Q: What does a fit to the RPA's screening (on r2SCAN's bands) give for MgCd7Se8 (space group F-43m, #216)?
A: The screening wave vector is 1.17 Å⁻¹.

Task: estimate the DFT (r2SCAN) result for BaAg4Ge2 (space group Cmmm, #65).
Answer: mean atomic volume 21.5 Å3/atom

Task: estimate the DFT (r2SCAN) result for the (01-12) surface of Ni3PtGa4 (space group R3) (no spin).
Answer: surface energy per unit area 1.59 J m-2

Q: What does DFT (r2SCAN) give for silver tetracyanoborate (space group P-43m, #215) (remark: without LO-TO splitting)?
A: The ω_max(Γ) is 2321 cm-1.

Q: What does DFT (r2SCAN) give for MnNi7As2 (space group I4/mmm, #139)?
A: The mean atomic volume is 12.4 Å3/atom.

Task: estimate the DFT (r2SCAN) result for Zn5TeSe4 (space group I-4m2, #119).
Answer: aa component of the lattice thermal conductivity tensor at 300 K (BTE with r2SCAN force constants) 12.83 W/(m K), b-axis lattice thermal conductivity at 300 K from the Boltzmann transport equation with r2SCAN 12.83 W/(m K), κph ∥ c (300 K, BTE, r2SCAN) 8.66 W/(m K), phonon mean free path at 50% cumulative lattice thermal conductivity at 300 K (BTE, r2SCAN) 107.3 nm, isotope-pure κph at T = 300 K, averaged over directions (BTE, r2SCAN) 11.93 W/(m K) and r2SCAN BTE 4ph share of heat-carrying phonon scattering at T = 300 K 16.0 %

Q: What does DFT (r2SCAN) give for YFe2B2 (space group I4/mmm, #139)?
A: The mean atomic volume is 11.9 Å3/atom.

Task: estimate the hybrid DFT (HSE06) result for MgCd4S5 (space group I-4, #82).
Answer: BTE-calculated κ_latt in the direction of easiest heat flow at 300 K (DFT-HSE06) 9.86 W/(m K)

Task: estimate the DFT (r2SCAN) result for MgPtF6 (space group R-3, #148).
Answer: net magnetization 0.00 μ_B/atom

Q: What does r2SCAN+rVV10 give for SrInAs (space group P4/nmm, #129)?
A: The modulus of rigidity is 24 GPa and the modulus of elasticity in tension is 58 GPa.

Task: estimate the r2SCAN+rVV10 result for Sc2N (space group Fd-3m, #227).
Answer: formation enthalpy -1.47 eV/atom

Q: What does r2SCAN0 give for barium erbium niobate (space group Fm-3m, #225) (remark: without LO-TO splitting)?
A: The ω_max(Γ) is 844 cm-1.

Q: What does DFT (r2SCAN) give for Sr2BeSi2O7 (space group P-421m, #113)?
A: The r2SCAN-calculated ε_inf is 2.82.

Task: estimate the r2SCAN with independent particles and HSE06's gap, where absorption reaches 1 per μm result for La2PtO4 (space group Cmce, #64) (gap: HSE06, wavelength: 193, thickness: 500) (remark: 0.70 eV above the gap).
Answer: photon energy at which the absorption coefficient reaches 1 μm⁻¹ 2.65 eV

Task: estimate the Boltzmann equation in r2SCAN+rVV10, with Zn's mass set to 112.4 result for ZnIn2GeAs4 (space group I-42m) (temperature: 300, grain: 20, mass of: Zn, mass: 112.4).
Answer: off-diagonal share of the phonon thermal conductivity at 300 K from r2SCAN Boltzmann transport with one atomic species assigned a different mass 0.77 %, Γ_4ph/Γ_total of heat-carrying phonons at 300 K (r2SCAN, BTE, mass of one element changed) 11.3 %, κ-weighted median phonon MFP at 300 K with mass substitution on one element (Boltzmann transport, r2SCAN meta-GGA) 291.1 nm, κL along a at 300 K (BTE, r2SCAN, one element's mass modified) 12.27 W/(m K), κL along b at 300 K (r2SCAN, phonon BTE, modified mass for one element) 12.27 W/(m K) and lattice thermal conductivity along the c axis at 300 K (BTE, r2SCAN, one element's mass modified) 11.62 W/(m K)

Q: What does hybrid DFT (HSE06) give for Rb3ThF7 (space group Cm, #8)?
A: The calculated band-gap energy is 8.02 eV.

Task: estimate the Boltzmann equation in r2SCAN+U result for Cu2NiO3 (space group Pmmn, #59) (remark: without scattering by spins).
Answer: lattice thermal conductivity anisotropy κ_max/κ_min at 300 K (r2SCAN+U, BTE) 1.64, minimum over directions of the lattice thermal conductivity κl at 300 K from Boltzmann transport using r2SCAN with a Hubbard U correction 15.62 W/(m K), r2SCAN+U BTE lattice thermal conductivity κ_lat at 300 K, averaged over x, y and z 20.46 W/(m K) and κl,avg at T = 300 K and grain size d = 20 nm from r²SCAN+U 6.19 W/(m K)

Task: estimate the time-dependent r2SCAN result for Zr4C3N (space group R-3m).
Answer: main peak position of the TDDFT energy-loss function 21.4 eV

Q: What does Boltzmann equation in r2SCAN give for Sr3GeO (space group Pnma)?
A: The Wigner coherence term as a fraction of the total lattice thermal conductivity at 300 K (r2SCAN, Boltzmann transport) is 15.49 %, the κph anisotropy (most conductive over least conductive direction) at T = 300 K in r2SCAN is 1.08, the lowest directional κL at 300 K (r2SCAN) is 1.93 W/(m K), the mode-averaged phonon linewidth normalized by frequency at 300 K with the r2SCAN meta-GGA is 2.8 % and the orientation-averaged phonon thermal conductivity at 300 K from r²SCAN Boltzmann transport calculations is 2.01 W/(m K).

Task: estimate the Boltzmann equation in r2SCAN result for MgSiO3 post-perovskite (space group Cmcm).
Answer: off-diagonal share of κ_lat at 300 K with the r2SCAN meta-GGA 4.05 %, max-to-min anisotropy ratio of the phonon thermal conductivity at 300 K from r²SCAN BTE calculations 2.56, smallest principal value of the lattice thermal conductivity tensor at 300 K from the Boltzmann transport equation with r²SCAN 9.96 W/(m K), mode-averaged phonon linewidth normalized by frequency at 300 K with the r2SCAN meta-GGA 1.7 % and orientation-averaged phonon thermal conductivity at 300 K from r²SCAN Boltzmann transport calculations 17.10 W/(m K)
Experiment gives MgSiO3 (enstatite, Pbca) a thermal conductivity of 4.34 W/(m K) (293 K).

Task: estimate the DFT (r2SCAN) result for AgCu2SbSe4 (space group I-42m).
Answer: mean atomic volume 24.2 Å3/atom

Task: estimate the r2SCAN+rVV10 result for the (001) surface of Cd2SiTe4 (space group I-4).
Answer: surface energy per unit area 0.46 J m-2

Q: What does Boltzmann equation in r2SCAN+U, with Mn's mass set to 20 give for Ca5MnO6 (space group C2/m, #12) (temperature: 300, grain: 20, mass of: Mn, mass: 20.0) (remark: without scattering by spins)?
A: The average lattice thermal conductivity at 300 K (BTE, r2SCAN+U) with the atomic mass of one element changed is 7.47 W/(m K), the maximum directional κ_lat at T = 300 K from the phonon BTE with r²SCAN+U force constants and an artificial mass for one element is 8.86 W/(m K), the smallest principal value of the lattice thermal conductivity tensor at 300 K from the Boltzmann transport equation with r²SCAN+U and a modified mass for one element is 6.39 W/(m K), the lattice thermal conductivity anisotropy ratio κ_max/κ_min at 300 K (BTE, r2SCAN+U, one element's mass changed) is 1.39, the mean lattice thermal conductivity κl at 300 K with all elements monoisotopic and one assigned a different mass (Boltzmann transport, r2SCAN with a Hubbard U) is 7.52 W/(m K) and the a-axis lattice thermal conductivity at 300 K (BTE, r2SCAN+U, atomic mass of one element modified) is 6.56 W/(m K).

Task: estimate the r2SCAN's bands fitted to HSE06's (with spin-orbit coupling) result for TlBrF (space group P4/mbm, #127) (temperature: 900, bands: hse06, carriers: holes, doping: 19).
Answer: Eg used (HSE06+SOC) 2.25 eV